compound & case & theory & remark & log10(k_f/s⁻¹) at 200 °C & log10(k_f/s⁻¹) at 300 °C & log10(k_f/s⁻¹) at 400 °C \\
\hline
reaction N2H4* → 2 NH2* on Ir(111) precovered with 1.9 hfac per nm² & 1.61 nm² cell, hfac: hexafluoroacetylacetonate & harmonic transition-state theory on RPBE//rev-vdW-DF2 & the barrier may be too low, as DFT didn't follow the whole path & 10.2 & 10.8 & 11.2 \\
Zn(C₂H₅)₂(ads) → Zn(C₂H₅)(ads) + C₂H₅(ads) on Zn-covered Rh(111), initial Zn coverage 15.9 atoms nm⁻² & surface cell area 1.01 nm² & harmonic transition-state theory on RPBE//rev-vdW-DF2 & may be too fast, as any rise to the separated fragments isn't counted; the reactant is unbound in this method, so this means little & 8.3 & 8.9 & 9.4 \\
breakdown of MoO(C₆H₆) already adsorbed on molybdenum (110) into MoO* and C₆H₆* & - & harmonic transition-state theory on r2SCAN+rVV10//rev-vdW-DF2 & the same calculation in rev-vdW-DF2 missed its lab check on barriers; an adsorbate's ring lies on the surface, and has nearly left its metal; the saddle has no imaginary mode on a rigid slab & 5.5 & 6.8 & 7.6 \\
reaction Ru(C2H5)Cp(CO)2* → Ru(C2H5)Cp(CO)* + CO* on Ru(10-15) precovered with 4.1 C2H5 per nm² & surface cell area 1.69 nm² & harmonic transition-state theory on rev-vdW-DF2 & this method missed its lab check on clean surfaces' barriers; may be too fast, as any rise to the separated fragments isn't counted & 10.6 & 11.0 & 11.4 \\